Task: estimate the DFT (r2SCAN) result for cubic Ga3MnSr [Pm-3m].
Answer: magnetic moment 0.00 μB/atom

Q: What does DFT (r2SCAN) give for monoclinic Cs2Cu3F8 [C2/m]?
A: The magnetic moment is 0.00 μB/atom.